Calculated properties

| crystal | symmetry | system | method | remark | result |
|---|---|---|---|---|---|
| Ti<sub>3</sub>Cu<sub>2</sub>Ga | #123 | Hg at the Ga position (Hg<sub>Ga</sub>), substituted fraction x = 1/4 | LDA | doubtful: it includes the strain energy of another functional's geometry | substitutional energy 1.14 eV |
| (100) Ag<sub>2</sub>CdSiTe<sub>4</sub> surface | #121 | film 9.4 angstroms in thickness | r2SCAN | - | theoretical minimum direct band gap 0.783 eV |
| Zr6C2N | P-31m | Hf substituting for Zr, 1 in 18 | GAM | doubtful: it includes the strain energy of another functional's geometry | substitutional energy -0.07 eV |
| Ge<sub>3</sub>Si<sub>4</sub>C<sub>3</sub> | #8 | neutral Si-site vacancy (V<sub>Si</sub>) (next to 2 C), cell size N<sub>atoms</sub> = 30 | r2SCAN | doubtful: the result may have an error that comes from the set-up or the analysis | average outward movement of the atoms coordinating the defect site 0.095 Å |
| TiV | P4/nmm | - | MEAM (force field) | without LO-TO splitting | top zone-centre optical mode 356 cm⁻¹ |
| (100) CaScAuTe<sub>3</sub> surface | #11 | film 7.8 angstroms in thickness | r2SCAN | - | work function Φ 4.50 eV |
| Ag6InAl | R-3 | Cd substituting for In, 1 in 4 | HSE06 | - | D(E) averaged from about 0.4 eV below to about 0.4 eV above E<sub>F</sub> 0.246 states/eV per atom |
| Cd<sub>2</sub>STe | #122 | - | HSE06 | - | B<sub>0</sub> 48 GPa |
| Ge3Se2Te | P21/m | S substituting for Te, 1 in 8 | r2SCAN | doubtful: it includes the strain energy of another functional's geometry | substitutional energy -0.48 eV |
| (11-20) La<sub>3</sub>Bi<sub>2</sub>Te surface | #164 | film 6.9 angstroms in thickness | r2SCAN+rVV10 | - | E<sub>surf</sub> 1.07 J m⁻² |
| Ti<sub>9</sub>ZnIn<sub>2</sub> | #123 | neutral Zn on the In site (Zn<sub>In</sub>), cell size N<sub>atoms</sub> = 24 | LDA | - | D(E) averaged from about 0.4 eV below to about 0.4 eV above E<sub>F</sub> 1.296 states/eV per atom |
| AuSnSb | R3 | - | r2SCAN | - | D(E) averaged from about 0.4 eV below to about 0.4 eV above E<sub>F</sub> 0.416 states/eV per atom |
| BaMg<sub>2</sub>Ge<sub>2</sub> | #139 | Pb at the Mg position (Pb<sub>Mg</sub>), substituted fraction x = 1/10 | PBEsol | - | D(E) averaged from about 0.4 eV below to about 0.4 eV above E<sub>F</sub> 0.407 states/eV per atom |
| Ba<sub>2</sub>ScIrO<sub>6</sub> | #225 | S at the O position (S<sub>O</sub>), substituted fraction x = 1/18 | PBEsol | doubtful: the cell isn't fully relaxed | D(E) averaged from about 0.4 eV below to about 0.4 eV above E<sub>F</sub> 0.458 states/eV per atom; DOS spin polarization near E<sub>F</sub> -11.92 %; total spin magnetic moment of the cell 2.332 μ_B; maximum local spin moment 0.690 μ_B |
| Ga<sub>8</sub>PAs<sub>7</sub> | #146 | Si at the Ga position (Si<sub>Ga</sub>) (site 2 of 4), substituted fraction x = 1/16 | vdW-DF3-opt1 | - | substitutional energy 0.92 eV |
| In<sub>3</sub>Te<sub>4</sub> | #166 | Zn at the In position (Zn<sub>In</sub>) (site 1 of 2), substituted fraction x = 1/12 | r2SCAN+D3(BJ) | - | unit cell dimension a 4.251 Å; unit cell dimension c 40.95 Å; doped-site bond distance d<sub>avg</sub>, averaged over the 6 nearest neighbours 2.913 Å; ΔV<sub>atom</sub>/V<sub>atom</sub> -1.350 % |